DFT results

| Formula | Symmetry | Theory | Result | experiment |
|---|---|---|---|---|
| bcc Rb | - | r2SCAN | theoretical density 1.50 g/cc; energy above the lowest-energy combination of other phases 1 meV atom⁻¹; crystal binding energy relative to isolated atoms 0.75 eV atom⁻¹; Fermi-level density of states 0.84 per eV per atom | density = 1.532 g/cm³ (body-centered cubic), cohesive energy = 80.9 kJ/mol, or 0.838 eV per atom (bcc) |
| Co$_9$In$_2$Ga$_8$ | I4/mmm | r2SCAN | theoretical density 9.07 g/cc; energy above the lowest-energy combination of other phases 49 meV atom⁻¹; crystal binding energy relative to isolated atoms 3.80 eV atom⁻¹; Fermi-level density of states 0.39 per eV per atom | - |
| TiRuAs | Ima2 | r2SCAN | theoretical density 8.36 g/cc; crystal binding energy relative to isolated atoms 5.41 eV atom⁻¹; Fermi-level density of states 0.50 per eV per atom | - |
| TlTaSI4 | C2 | r2SCAN+rVV10 | theoretical density 6.17 g/cc; energy above the lowest-energy combination of other phases 17 meV atom⁻¹; crystal binding energy relative to isolated atoms 3.48 eV atom⁻¹ | - |
| Be$_4$OF$_6$ | C2 | r2SCAN+rVV10 | theoretical density 2.65 g/cc; energy above the lowest-energy combination of other phases 30 meV atom⁻¹; crystal binding energy relative to isolated atoms 5.56 eV atom⁻¹ | - |
| NbVOF$_5$ | P1 | r2SCAN+U | theoretical density 4.01 g/cc | - |
| TmPdH$_3$ | Pm-3m | r2SCAN | theoretical density 9.48 g/cc; Fermi-level density of states 0.161 per eV per atom | - |
| Na6BiSb | P4/nmm | r2SCAN+rVV10 | theoretical density 3.70 g/cc; energy above the lowest-energy combination of other phases 13 meV atom⁻¹; crystal binding energy relative to isolated atoms 2.03 eV atom⁻¹ | - |
| β-MoB | - | r2SCAN | theoretical density 8.61 g/cc; energy above the lowest-energy combination of other phases 12 meV atom⁻¹; crystal binding energy relative to isolated atoms 6.42 eV atom⁻¹; Fermi-level density of states 0.43 per eV per atom | density = 8.4 g/cm³ (β) |
| WCr$_2$Si$_6$ | I4/mmm | r2SCAN | theoretical density 6.86 g/cc; energy above the lowest-energy combination of other phases 20 meV atom⁻¹; crystal binding energy relative to isolated atoms 5.03 eV atom⁻¹; Fermi-level density of states 0.06 per eV per atom | - |
| Lu3Ir3Ga8 | Immm | r2SCAN | theoretical density 11.30 g/cc; energy above the lowest-energy combination of other phases 73 meV atom⁻¹; crystal binding energy relative to isolated atoms 4.77 eV atom⁻¹; Fermi-level density of states 0.41 per eV per atom | - |
| fluorite-type ScH2 | Fm-3m | PBE | theoretical density 2.87 g/cc; energy above the lowest-energy combination of other phases -31 meV atom⁻¹; crystal binding energy relative to isolated atoms 3.56 eV atom⁻¹; Fermi-level density of states 0.24 per eV per atom | density = 2.851 g/cm³ (CaF2 type, 298 K) |
| CaIBr | P2$_1$/m | PBE | theoretical density 3.14 g/cc; energy above the lowest-energy combination of other phases 0 meV atom⁻¹; crystal binding energy relative to isolated atoms 3.39 eV atom⁻¹ | - |
| LaRu$_3$Si$_2$ | P6/mmm | r2SCAN | theoretical density 8.27 g/cc; energy above the lowest-energy combination of other phases 94 meV atom⁻¹; crystal binding energy relative to isolated atoms 6.05 eV atom⁻¹; Fermi-level density of states 0.26 per eV per atom | - |
| CrI2 | P-31m | r2SCAN+rVV10 | theoretical density 5.45 g/cc; energy above the lowest-energy combination of other phases 63 meV atom⁻¹; crystal binding energy relative to isolated atoms 2.75 eV atom⁻¹; Fermi-level density of states 0.48 per eV per atom | CrI2 (phase not stated): density = 5.2 g/cm³, cohesive energy = 2.65 eV per atom (heats of formation) |
| Y$_2$S$_3$ | Fddd | r2SCAN | theoretical density 3.49 g/cc; energy above the lowest-energy combination of other phases 14 meV atom⁻¹; crystal binding energy relative to isolated atoms 5.82 eV atom⁻¹ | Y2S3 (P21/m): cohesive energy = 5.91 eV per atom (heats of formation); Y2S3 (monoclinic, P21/m): density = 3.87 g/cm³ (theoretical density) |
| KEuPSe4 | P21/m | r2SCAN+rVV10 | theoretical density 4.48 g/cc; energy above the lowest-energy combination of other phases 13 meV atom⁻¹; crystal binding energy relative to isolated atoms 3.68 eV atom⁻¹; Fermi-level density of states 0.14 per eV per atom | - |
| Pb$_2$FeTaO$_6$ | Amm2 | r2SCAN+U | theoretical density 9.46 g/cc; energy above the lowest-energy combination of other phases 25 meV atom⁻¹ | - |
| Co$_6$O(PO$_4$)$_4$ | P-1 | r2SCAN+U | theoretical density 3.91 g/cc; energy above the lowest-energy combination of other phases 53 meV atom⁻¹ | - |
| PbS | Cmcm | r2SCAN+rVV10 | theoretical density 7.70 g/cc; energy above the lowest-energy combination of other phases 19 meV atom⁻¹; crystal binding energy relative to isolated atoms 3.74 eV atom⁻¹ | PbS (Fm-3m): cohesive energy = 574.2 kJ/mol, or 2.976 eV per atom (298 K); PbS (phase not stated): density = 7.5 g/cm³ (cubic) |
| SmMo$_2$Si$_2$C | P4/mmm | r2SCAN | theoretical density 7.17 g/cc; energy above the lowest-energy combination of other phases 22 meV atom⁻¹; Fermi-level density of states 0.46 per eV per atom | - |
| AuBr | P42/ncm | r2SCAN+rVV10 | theoretical density 8.45 g/cc; energy above the lowest-energy combination of other phases 8 meV atom⁻¹; crystal binding energy relative to isolated atoms 2.75 eV atom⁻¹ | AuBr (phase not stated): cohesive energy = 2.56 eV per atom (heats of formation); AuBr (tetragonal): density = 8.2 g/cm³ (298 K) |
| CuMnO$_2$(OH)$_2$ | Cm | r2SCAN+rVV10 | theoretical density 4.38 g/cc; energy above the lowest-energy combination of other phases 14 meV atom⁻¹; crystal binding energy relative to isolated atoms 4.32 eV atom⁻¹ | - |
| BaSrSbCl | Pnma | r2SCAN+rVV10 | theoretical density 4.38 g/cc; energy above the lowest-energy combination of other phases 36 meV atom⁻¹; crystal binding energy relative to isolated atoms 4.02 eV atom⁻¹ | - |
| Ba$_2$AlUO$_6$ | Fm-3m | r2SCAN | theoretical density 7.57 g/cc; energy above the lowest-energy combination of other phases -18 meV atom⁻¹; crystal binding energy relative to isolated atoms 6.43 eV atom⁻¹ | - |
| La$_2$CrO$_2$Br$_4$ | P2$_1$ | r2SCAN+U | theoretical density 5.12 g/cc | - |
| Li$_2$MnN$_2$ | I-42d | r2SCAN | theoretical density 3.19 g/cc; energy above the lowest-energy combination of other phases 53 meV atom⁻¹; crystal binding energy relative to isolated atoms 3.77 eV atom⁻¹; Fermi-level density of states 0.27 per eV per atom | - |
| MgNi$_2$ | Fd-3m | r2SCAN | theoretical density 6.14 g/cc; energy above the lowest-energy combination of other phases -62 meV atom⁻¹; crystal binding energy relative to isolated atoms 3.83 eV atom⁻¹; Fermi-level density of states 0.80 per eV per atom | - |
| KCu2Se2 | I4/mmm | r2SCAN | theoretical density 5.02 g/cc; energy above the lowest-energy combination of other phases -37 meV atom⁻¹; crystal binding energy relative to isolated atoms 3.39 eV atom⁻¹; Fermi-level density of states 0.52 per eV per atom | - |
| RbFeF$_4$ | Pbcm | r2SCAN+rVV10 | theoretical density 4.04 g/cc; energy above the lowest-energy combination of other phases -11 meV atom⁻¹; crystal binding energy relative to isolated atoms 4.40 eV atom⁻¹ | - |
| NaClO$_4$ | I-42m | r2SCAN | theoretical density 2.59 g/cc; energy above the lowest-energy combination of other phases 70 meV atom⁻¹; crystal binding energy relative to isolated atoms 2.94 eV atom⁻¹ | NaClO4 (Cmcm): density = 2.53 g/cm³ (anhydrous), cohesive energy = 2.818 eV per atom |
| Ca$_2$MnO$_4$ | Cmce | r2SCAN | theoretical density 4.12 g/cc; energy above the lowest-energy combination of other phases -14 meV atom⁻¹; crystal binding energy relative to isolated atoms 5.50 eV atom⁻¹ | Ca2MnO4 (K2NiF4 type, I4/mmm): density = 4.067 g/cm³ (powder, 298 K, from measured lattice constants, X-ray density) |